Computed values

1. bare copper(111), reaction HfCl4 → HfCl3* + Cl* at a full inhibitor layer of imidazole (bound by imidazole → C3H3N2* + ½ H2; 6.1 per nm²), less one molecule per cell,, simulation cell cross-section 1.48 nm²: r2SCAN+rVV10 reacting Hf-Cl distance at the transition state 3.95 Å, reacting Cl-Cu distance at the transition state 4.13 Å
2. bare (001) surface of tetragonal β-Mo$_{2}$N-type W$_{2}$N, reaction HfCl4 → HfCl3* + Cl* at a full inhibitor layer of (dimethylamino)trimethylsilane (bound by SiMe3(NMe2) → SiC5H14N* + ½ H2; 2.0 per nm²), less one molecule per cell,, simulation cell cross-section 1.46 nm²: r2SCAN+rVV10 (remark: its electronic state is in doubt; the slab has a lower form) reacting Hf-Cl distance at the transition state 3.07 Å, reacting Hf-W distance at the transition state 2.95 Å, reacting Cl-W distance at the transition state 2.83 Å
3. bare W(110), reaction HfCl4 → HfCl3* + Cl* at a full inhibitor layer of benzoic acid (bound by PhCOOH → C7H5O2* + ½ H2; 2.0 per nm²), less one molecule per cell,, 1.48 nm² cell: r2SCAN+rVV10 reacting Hf-Cl distance at the transition state 3.11 Å, reacting Hf-W distance at the transition state 3.00 Å, reacting Cl-W distance at the transition state 2.58 Å
4. bare ruthenium(0001), reaction HfCl4 → HfCl3* + Cl* at a full inhibitor layer of 1-hexene (bound by BuCHCH2 → C6H11* + ½ H2; 4.4 per nm²), less one molecule per cell,, simulation cell cross-section 1.57 nm²: r2SCAN+rVV10 (remark: the inhibitors move aside, over an unknown barrier) reacting Hf-Cl distance at the transition state 3.30 Å, reacting Cl-Ru distance at the transition state 2.63 Å